{"formula": "reduced-density amorphous InGaZnO₄ (ρ = 5.53 g cm⁻³)", "case": "Zn atom (bonded to 4 O; 4.00 Å from the defect) at an O vacancy (charge 0; the missing O was bonded to 1 In, 1 Ga and 1 Zn; nearest metals Zn at 1.4 Å, Ga at 1.7 Å, In at 1.9 Å, Zn at 2.8 Å and Zn at 3.4 Å)", "xc": "r²SCAN", "remark": "such values missed their lab check; a learned potential made the glass", "quadrupole coupling C_Q of ⁶⁷Zn [MHz]": 23.3, "field-gradient asymmetry η": 0.46}
{"formula": "a-In–Ga–Zn–O with cation ratio In:Ga:Zn = 1:1:2", "case": "Zn atom (bonded to 4 O; 3.18 Å from the defect) at interstitial H (charge +1; as a hydroxyl; nearest metals Zn at 2.2 Å, Zn at 2.4 Å, Zn at 2.5 Å, Ga at 2.5 Å and In at 2.7 Å)", "xc": "HSE06 on r²SCAN geometries", "remark": "such values missed their lab check; a learned potential made the glass", "quadrupole coupling C_Q of ⁶⁷Zn [MHz]": -29.8}
{"formula": "amorphous In-Ga-Zn oxide (In:Ga:Zn = 2:1:1)", "case": "Zn atom (bonded to 4 O; 3.68 Å from the defect) at interstitial H (charge -1; as a hydroxyl; nearest metals Zn at 2.5 Å, Zn at 2.6 Å, In at 2.6 Å, In at 2.8 Å and Ga at 2.8 Å)", "xc": "HSE06 on r²SCAN geometries", "remark": "such values missed their lab check; a learned potential made the glass; metals trap two of the electrons, and in HSE06 such forms are almost never as stable as charge +1; includes a lasting rearrangement of the glass", "quadrupole coupling C_Q of ⁶⁷Zn [MHz]": -15.3}
{"formula": "amorphous In-Ga-Zn oxide (In:Ga:Zn = 1:1:4)", "case": "Zn atom (bonded to 5 O at 1.97 to 2.39 Å), defect-free, quenched sample 4", "xc": "r²SCAN with semicore states", "remark": "such values missed their lab check; a learned potential made the glass", "quadrupole coupling C_Q of ⁶⁷Zn [MHz]": 29.8}
{"formula": "amorphous In-Zn oxide (In:Zn = 1:3)", "case": "Zn atom (bonded to 4 O; 3.62 Å from the defect) at interstitial H (charge +1; as a hydroxyl; nearest metals Zn at 2.5 Å, Zn at 2.5 Å, Zn at 2.6 Å, Zn at 2.6 Å and Zn at 2.6 Å)", "xc": "HSE06 on r²SCAN geometries", "remark": "such values missed their lab check; a learned potential made the glass; includes a lasting rearrangement of the glass", "quadrupole coupling C_Q of ⁶⁷Zn [MHz]": -11.5}
{"formula": "a-In–Ga–Zn–O with cation ratio In:Ga:Zn = 1:3:6", "case": "Zn atom (bonded to 4 O; 2.56 Å from the defect) at interstitial H (charge -1; as a hydroxyl; nearest metals Zn at 2.4 Å, Zn at 2.5 Å, Zn at 2.6 Å, Ga at 2.6 Å and Zn at 3.0 Å)", "xc": "LAK on r²SCAN geometries", "remark": "such values missed their lab check; a learned potential made the glass; metals trap two of the electrons, and in HSE06 such forms are almost never as stable as charge +1; includes a lasting rearrangement of the glass", "quadrupole coupling C_Q of ⁶⁷Zn [MHz]": 22.8}